Calculated properties

RPBE on rescaled r2SCAN geometries run on OsAl (Pm-3m), free-standing 0.21 nm thick (110) film, 1 atomic layer, 300 K, current along [001] (remark: not checked against measurements; the relaxation wasn't fully converged) finished: conductance per unit width in the ballistic limit = 4.08 G₀/nm, Sharvin conductance per unit area = 1.47 ×10¹⁵ S/m², ballistic conductance per unit area relative to bulk = 1.20, (σ/τ)/(σ/τ)_bulk at equal constant τ = 0.795, majority-spin ballistic conductance fraction G_maj/(G_maj + G_min) = 43 %
RPBE on rescaled r2SCAN geometries run on TiSi₂ (Cmcm), free-standing (010) slab, 4.28 nm thick,, [100] transport at 300 K, 31 atomic layers, two Si-terminated surfaces with an as-cut outer Si–Ti interlayer distance of 1.99 Å (remark: not checked against measurements) finished: G_ball/W (ΔEF = -0.2 eV) = 23.6 G₀/nm, G_ball/W (ΔEF = -0.1 eV) = 22.5 G₀/nm, G_ball/W (ΔEF = +0.1 eV) = 18.9 G₀/nm, G_ball/W (ΔEF = +0.2 eV) = 19.2 G₀/nm
r2SCAN on rescaled PBEsol geometries run on Co (P6₃/mmc), free-standing (0001) slab, 1.19 nm thick,, slab of 6 atomic layers, ordered F adlayer (9.6 atoms/nm²) on the top surface, 300 K, transport along [112̄0] (remark: not checked against measurements) finished: conductance per unit width in the ballistic limit = 12.6 G₀/nm, Sharvin conductance per unit area = 0.812 ×10¹⁵ S/m², ballistic conductance per unit area relative to bulk = 0.765, (σ/τ)/(σ/τ)_bulk at equal constant τ = 0.751, majority-spin ballistic conductance fraction G_maj/(G_maj + G_min) = 56 %
DFT-PBEsol run on Ni (Fm3̄m), free-standing (111) slab, 1.2 nm thick,, conduction along [101̄] at 300 K, 6 atomic planes thick (remark: not checked against measurements) finished: G_ball/W (ΔEF = -0.2 eV) = 25.5 G₀/nm, G_ball/W (ΔEF = -0.1 eV) = 25.3 G₀/nm, G_ball/W (ΔEF = +0.1 eV) = 26.3 G₀/nm, G_ball/W (ΔEF = +0.2 eV) = 23.8 G₀/nm
RPBE on rescaled r2SCAN geometries run on Ta₂Si (I4/mcm), free-standing (110) slab, 1.16 nm thick,, [001] transport at 300 K, 11 atomic layers, two Ta-terminated surfaces with an as-cut outer Ta–Si interlayer distance of 0.75 Å (remark: not checked against measurements) finished: conductance per unit width in the ballistic limit = 10.1 G₀/nm, Sharvin conductance per unit area = 0.666 ×10¹⁵ S/m², ballistic conductance per unit area relative to bulk = 1.34, (σ/τ)/(σ/τ)_bulk at equal constant τ = 1.17
PBEsol + non-self-consistent spin-orbit coupling on rescaled r2SCAN geometries run on PtAl (P2₁3), free-standing (100) slab, 1.22 nm thick,, 10-atomic-layer slab, both sides Al/Pt-terminated and cleaved 0.92 Å above the next Al/Pt plane, top side covered by an ordered Cl overlayer (4.2 atoms nm⁻²), at 300 K, current parallel to the more conductive in-plane <100> axis (remark: not checked against measurements) finished: conductance per unit width in the ballistic limit = 3.97 G₀/nm, Sharvin conductance per unit area = 0.253 ×10¹⁵ S/m², ballistic conductance per unit area relative to bulk = 1.28, (σ/τ)/(σ/τ)_bulk at equal constant τ = 1.07, ballistic conductance normalised by that of the bare film for the same transport direction = 0.854
DFT-r2SCAN run on TaC (Fm-3m), free-standing 0.64 nm thick (111) film, 5 atomic layers, both faces Ta-terminated, 300 K, current along [10-1] (remark: not checked against measurements) finished: conductance per unit width in the ballistic limit = 6.16 G₀/nm, Sharvin conductance per unit area = 0.740 ×10¹⁵ S/m², ballistic conductance per unit area relative to bulk = 0.689, (σ/τ)/(σ/τ)_bulk at equal constant τ = 0.353
RPBE on rescaled r2SCAN geometries run on NbP (I4₁md), free-standing (112) slab, 1.09 nm thick,, asymmetric slab of 10 atomic layers, ordered F adlayer of 3.4 atoms/nm² on the Nb-terminated top surface, T = 300 K, transport along [11̄0] (remark: not checked against measurements; functionals differ widely on its moments) finished: conductance per unit width in the ballistic limit = 3.08 G₀/nm, Sharvin conductance per unit area = 0.217 ×10¹⁵ S/m², ballistic conductance per unit area relative to bulk = 3.17, (σ/τ)/(σ/τ)_bulk at equal constant τ = 1.34, majority-spin ballistic conductance fraction G_maj/(G_maj + G_min) = 55 %, ballistic conductance normalised by that of the bare film for the same transport direction = 0.870
RPBE on rescaled r2SCAN geometries run on Al₃Zr (I4/mmm), free-standing (101) slab, 0.44 nm thick,, D0₂₃, 9 atomic layers, symmetric Al termination, cleaved 0.49 Å above the next Al plane, 300 K, transport along [010] (remark: not checked against measurements; the relaxation wasn't fully converged; functionals differ widely on its moments) finished: conductance per unit width in the ballistic limit = 3.24 G₀/nm, Sharvin conductance per unit area = 0.566 ×10¹⁵ S/m², ballistic conductance per unit area relative to bulk = 1.32, (σ/τ)/(σ/τ)_bulk at equal constant τ = 0.524
PBEsol + non-self-consistent spin-orbit coupling on rescaled r2SCAN geometries run on HfSi2 (Cmcm), free-standing 0.55 nm thick (001) film, 3 atomic layers, 300 K, current along [100] (remark: not checked against measurements) finished: conductance per unit width in the ballistic limit = 5.33 G₀/nm, Sharvin conductance per unit area = 0.762 ×10¹⁵ S/m², ballistic conductance per unit area relative to bulk = 2.06, (σ/τ)/(σ/τ)_bulk at equal constant τ = 1.75
PBEsol + non-self-consistent spin-orbit coupling on rescaled r2SCAN geometries run on Re (P6₃/mmc), free-standing (0001) slab, 0.89 nm thick,, conduction along [112̄0] at 300 K, 4 atomic planes thick (remark: not checked against measurements) finished: G_ball/W (ΔEF = -0.2 eV) = 14.5 G₀/nm, G_ball/W (ΔEF = -0.1 eV) = 13.4 G₀/nm, G_ball/W (ΔEF = +0.1 eV) = 12.1 G₀/nm, G_ball/W (ΔEF = +0.2 eV) = 11.9 G₀/nm
RPBE on rescaled r2SCAN geometries run on Au (Fm3̄m), free-standing (111) slab, 1.19 nm thick,, slab of 5 atomic layers, ordered H adlayer (6.8 atoms/nm²) on the top surface, 300 K, transport along [12̄1] (remark: not checked against measurements) finished: G_ball/W (ΔEF = -0.2 eV) = 10.6 G₀/nm, G_ball/W (ΔEF = -0.1 eV) = 10.8 G₀/nm, G_ball/W (ΔEF = +0.1 eV) = 10.1 G₀/nm, G_ball/W (ΔEF = +0.2 eV) = 10.3 G₀/nm
RPBE on rescaled r2SCAN geometries run on WSi₂ (I4/mmm), free-standing (110) slab, 1.14 nm thick,, slab of 5 atomic layers, ordered Cl adlayer (5.6 atoms/nm²) on the top surface, 300 K, transport along [11̄0] (remark: not checked against measurements) finished: conductance per unit width in the ballistic limit = 6.10 G₀/nm, Sharvin conductance per unit area = 0.412 ×10¹⁵ S/m², ballistic conductance per unit area relative to bulk = 3.10, (σ/τ)/(σ/τ)_bulk at equal constant τ = 1.46, ballistic conductance normalised by that of the bare film for the same transport direction = 0.942
RPBE on rescaled r2SCAN geometries run on TaN (P6̄m2), free-standing (0001) slab, 1.3 nm thick,, conduction along [11̄00] at 300 K, ordered array of 6.7 hydrogen adatoms per nm² on the upper face of 9 atomic layers ending in tantalum on both sides (remark: not checked against measurements; a slightly lower magnetic state may exist) finished: conductance per unit width in the ballistic limit = 5.05 G₀/nm, Sharvin conductance per unit area = 0.299 ×10¹⁵ S/m², ballistic conductance per unit area relative to bulk = 7.23, (σ/τ)/(σ/τ)_bulk at equal constant τ = 5.99
PBEsol on rescaled r2SCAN geometries run on Al₃Hf (I4/mmm), free-standing (001) slab, 1.99 nm thick,, D0_22, 9-layer slab with Al termination on both sides, T = 300 K, transport along [010] (remark: not checked against measurements) finished: G_ball/W (ΔEF = -0.2 eV) = 10.2 G₀/nm, G_ball/W (ΔEF = -0.1 eV) = 9.96 G₀/nm, G_ball/W (ΔEF = +0.1 eV) = 10.4 G₀/nm, G_ball/W (ΔEF = +0.2 eV) = 10.7 G₀/nm
PBEsol on rescaled r2SCAN geometries run on W₂N (I4₁/amd), free-standing (100) slab, 0.21 nm thick,, 1-atomic-layer slab, [010] transport direction, 300 K (remark: not checked against measurements) finished: conductance per unit width in the ballistic limit = 2.65 G₀/nm, Sharvin conductance per unit area = 0.961 ×10¹⁵ S/m², ballistic conductance per unit area relative to bulk = 1.05, (σ/τ)/(σ/τ)_bulk at equal constant τ = 0.696, proportion of the ballistic conductance G_bal in the spin channel with the higher transmission = 50 %
DFT-r2SCAN run on TaSi₂ (P6₂22), free-standing (0001) slab, 1.09 nm thick,, conduction along [112̄0] at 300 K, 5 atomic planes thick (remark: not checked against measurements) finished: G_ball/W (ΔEF = -0.2 eV) = 8.06 G₀/nm, G_ball/W (ΔEF = -0.1 eV) = 8.95 G₀/nm, G_ball/W (ΔEF = +0.1 eV) = 9.11 G₀/nm, G_ball/W (ΔEF = +0.2 eV) = 8.13 G₀/nm
RPBE on rescaled r2SCAN geometries run on OsSi (Pm3̄m), free-standing (111) slab, 1.78 nm thick,, 21 atomic layers thick, Si-terminated top and bottom, current in the [12̄1] direction at 300 K (remark: not checked against measurements) finished: G_ball/W (ΔEF = -0.2 eV) = 13.5 G₀/nm, G_ball/W (ΔEF = -0.1 eV) = 13.1 G₀/nm, G_ball/W (ΔEF = +0.1 eV) = 9.31 G₀/nm, G_ball/W (ΔEF = +0.2 eV) = 8.43 G₀/nm
PBEsol on rescaled r2SCAN geometries run on TiN (Fm3̄m), free-standing (100) slab, 1.06 nm thick,, slab of 5 atomic layers, ordered O adlayer (5.6 atoms/nm²) on the top surface, 300 K, transport along [001] (remark: not checked against measurements; partly reconstructed from the ideal cut) finished: conductance per unit width in the ballistic limit = 11.8 G₀/nm, Sharvin conductance per unit area = 0.866 ×10¹⁵ S/m², ballistic conductance per unit area relative to bulk = 0.764, (σ/τ)/(σ/τ)_bulk at equal constant τ = 0.639, ballistic conductance normalised by that of the bare film for the same transport direction = 0.725
PBEsol on rescaled r2SCAN geometries run on Al3Ti (I4/mmm), free-standing 2.88 nm thick (101) film, D022 structure, 33 atomic layers, both faces Al-terminated and cut 0.87 Å above the next Al layer, 300 K, current along [010] (remark: not checked against measurements) finished: G_ball/W (ΔEF = -0.2 eV) = 19.7 G₀/nm, G_ball/W (ΔEF = -0.1 eV) = 18.2 G₀/nm, G_ball/W (ΔEF = +0.1 eV) = 15.0 G₀/nm, G_ball/W (ΔEF = +0.2 eV) = 12.9 G₀/nm
PBEsol on rescaled r2SCAN geometries run on ZrN (Fm3̄m), free-standing (100) slab, 2.29 nm thick,, conduction along [011] at 300 K, 10 atomic planes thick (remark: not checked against measurements) finished: conductance per unit width in the ballistic limit = 31.3 G₀/nm, Sharvin conductance per unit area = 1.07 ×10¹⁵ S/m², ballistic conductance per unit area relative to bulk = 0.932, (σ/τ)/(σ/τ)_bulk at equal constant τ = 0.843
PBEsol on rescaled r2SCAN geometries run on Os (P6₃/mmc), free-standing (0001) slab, 1.08 nm thick,, slab of 5 atomic layers, ordered N adlayer (7.7 atoms/nm²) on the top surface, 300 K, transport along [11̄00] (remark: not checked against measurements) finished: G_ball/W (ΔEF = -0.2 eV) = 15.5 G₀/nm, G_ball/W (ΔEF = -0.1 eV) = 16.4 G₀/nm, G_ball/W (ΔEF = +0.1 eV) = 17.1 G₀/nm, G_ball/W (ΔEF = +0.2 eV) = 16.7 G₀/nm
RPBE on rescaled r2SCAN geometries run on NiSi (Pnma), free-standing 1.11 nm thick (001) film, 16 atomic layers, both faces Si-terminated and cut 0.59 Å above the next Ni layer, with 5.9 F atoms/nm² adsorbed in an ordered layer on the top face, 300 K, current along [100] (remark: not checked against measurements) finished: G_ball/W (ΔEF = -0.2 eV) = 5.43 G₀/nm, G_ball/W (ΔEF = -0.1 eV) = 5.99 G₀/nm, G_ball/W (ΔEF = +0.1 eV) = 6.62 G₀/nm, G_ball/W (ΔEF = +0.2 eV) = 6.47 G₀/nm
PBEsol on rescaled r2SCAN geometries run on TaP (I41md), free-standing 1.14 nm thick (001) film, 8 atomic layers, unlike faces with the top one Ta-terminated, with 9 Cl atoms/nm² adsorbed in an ordered layer on the top face, 300 K, current along the less conductive in-plane <100> axis (remark: not checked against measurements) finished: G_ball/W (ΔEF = -0.2 eV) = 5.32 G₀/nm, G_ball/W (ΔEF = -0.1 eV) = 4.67 G₀/nm, G_ball/W (ΔEF = +0.1 eV) = 2.99 G₀/nm, G_ball/W (ΔEF = +0.2 eV) = 2.12 G₀/nm
PBEsol + non-self-consistent spin-orbit coupling on rescaled r2SCAN geometries run on PtAl₂ (Fm3̄m), free-standing (100) slab, 0.79 nm thick,, 5 atomic layers thick, Al-terminated top and bottom, current in the [001] direction at 300 K (remark: not checked against measurements) finished: conductance per unit width in the ballistic limit = 7.45 G₀/nm, Sharvin conductance per unit area = 0.734 ×10¹⁵ S/m², ballistic conductance per unit area relative to bulk = 0.845, (σ/τ)/(σ/τ)_bulk at equal constant τ = 0.645
DFT-r2SCAN run on PdSi (Pnma), free-standing (010) slab, 1.38 nm thick,, conduction along [100] at 300 K, 8 atomic planes thick (remark: not checked against measurements) finished: G_ball/W (ΔEF = -0.2 eV) = 7.74 G₀/nm, G_ball/W (ΔEF = -0.1 eV) = 8.37 G₀/nm, G_ball/W (ΔEF = +0.1 eV) = 8.55 G₀/nm, G_ball/W (ΔEF = +0.2 eV) = 9.31 G₀/nm
PBEsol on rescaled r2SCAN geometries run on NbAs (I4₁md), free-standing (112) slab, 1.81 nm thick,, 16 atomic layers thick, inequivalent surfaces, Nb termination on top, current in the [111̄] direction at 300 K (remark: not checked against measurements; functionals differ widely on its moments) finished: conductance per unit width in the ballistic limit = 2.88 G₀/nm, Sharvin conductance per unit area = 0.124 ×10¹⁵ S/m², ballistic conductance per unit area relative to bulk = 3.82, (σ/τ)/(σ/τ)_bulk at equal constant τ = 1.94, majority-spin ballistic conductance fraction G_maj/(G_maj + G_min) = 47 %
RPBE on rescaled r2SCAN geometries run on Ru₂Si (Pnma), free-standing (010) slab, 0.8 nm thick,, conduction along [001] at 300 K, 4 atomic planes thick (remark: not checked against measurements) finished: conductance per unit width in the ballistic limit = 2.99 G₀/nm, Sharvin conductance per unit area = 0.286 ×10¹⁵ S/m², ballistic conductance per unit area relative to bulk = 0.537, (σ/τ)/(σ/τ)_bulk at equal constant τ = 0.367
RPBE on rescaled r2SCAN geometries run on Cu₂Al₃ (P3̄m1), free-standing (112̄0) slab, 0.82 nm thick,, conduction along [0001] at 300 K, 4 atomic planes thick (remark: not checked against measurements) finished: G_ball/W (ΔEF = -0.2 eV) = 5.73 G₀/nm, G_ball/W (ΔEF = -0.1 eV) = 5.25 G₀/nm, G_ball/W (ΔEF = +0.1 eV) = 6.40 G₀/nm, G_ball/W (ΔEF = +0.2 eV) = 6.13 G₀/nm
PBEsol + non-self-consistent spin-orbit coupling on rescaled r2SCAN geometries run on Mo₃Si (Pm3̄n), free-standing (110) slab, 1.12 nm thick,, 13 atomic layers thick, Si-terminated top and bottom, current in the [11̄0] direction at 300 K (remark: not checked against measurements) finished: G_ball/W (ΔEF = -0.2 eV) = 5.65 G₀/nm, G_ball/W (ΔEF = -0.1 eV) = 5.81 G₀/nm, G_ball/W (ΔEF = +0.1 eV) = 6.04 G₀/nm, G_ball/W (ΔEF = +0.2 eV) = 6.71 G₀/nm
RPBE on rescaled r2SCAN geometries run on Ti (P6₃/mmc), free-standing (0001) slab, 3.94 nm thick,, conduction along [112̄0] at 300 K, 17 atomic planes thick (remark: not checked against measurements; functionals differ widely on its moments) finished: G_ball/W (ΔEF = -0.2 eV) = 28.9 G₀/nm, G_ball/W (ΔEF = -0.1 eV) = 28.3 G₀/nm, G_ball/W (ΔEF = +0.1 eV) = 38.9 G₀/nm, G_ball/W (ΔEF = +0.2 eV) = 52.2 G₀/nm
DFT-r2SCAN run on NbSi2 (P6222), free-standing 1.2 nm thick (10-10) film, 17 atomic layers, both faces Si-terminated and cut 0.66 Å above the next Si layer, 300 K, current along [0001] (remark: not checked against measurements) finished: conductance per unit width in the ballistic limit = 5.00 G₀/nm, Sharvin conductance per unit area = 0.322 ×10¹⁵ S/m², ballistic conductance per unit area relative to bulk = 0.954, (σ/τ)/(σ/τ)_bulk at equal constant τ = 0.385